Computed values

## SnTe3 (P4/nmm, #129), (110) slab, 9.3 Å thick layer
DFT-PBEsol results
remark: doubtful
work function: 4.33 eV

## La3Cu (Pnma, #62), (100) slab, 3.5 Å thick layer
HISS results
work function: 2.67 eV

## Hf2CN (P4/nmm), (100) surface, 9.7 Å film
DFT-PBEsol results
work function: 3.32 eV

## WNi2 (P6/mmm, #191), (10-10) slab, 14.0 Å thick layer
DFT-PBEsol results
work function: 4.93 eV

## W3Mo4 (C2/m, #12), (110) slab, 4.3 Å thick layer
DFT-PBEsol results
work function: 4.41 eV

## Sc5Sb4S (I4/mmm, #139), (100) slab, 8.1 Å thick layer
HSE03 results
work function: 3.88 eV

## Y7Pd2Se2 (Imm2, #44), (010) slab, 7.6 Å thick layer
DFT-r2SCAN results
work function: 3.59 eV

## YAl, (001) film, thickness of about 11 Å, with substitution of the outermost Al by Ga
MGGAC results
work function: 3.43 eV

## BaPd2InAl (P4/nmm, #129), (100) slab, 6.8 Å thick layer
r2SCAN+rVV10 results
work function: 3.49 eV

## Ag2AsS3 (Imm2, #44), (010) slab, 5.7 Å thick layer
DFT (LDA) results
work function: 5.65 eV

## ZrIr2 (I41/amd), (001) surface, 6.2 Å film
r2SCAN+SOC results
work function: 4.68 eV

## LaScP (I4/mmm, #139), (100) slab, 8.3 Å thick layer
rev-vdW-DF2 results
work function: 3.13 eV

## BaSi (Pnma, #62), (010) slab, 4.1 Å thick layer
DFT-PBEsol results
work function: 2.04 eV

## Ta4FeZn (P4/mcc), (101) surface, 7.8 Å film
DFT-PBEsol results
work function: 4.44 eV

## NiSbTe (P213), (110) surface, 8.9 Å film
r2SCAN+rVV10 results
work function: 4.60 eV

## Ag5Cu (Amm2), (010) surface, 4.2 Å film
DFT-r2SCAN results
work function: 4.26 eV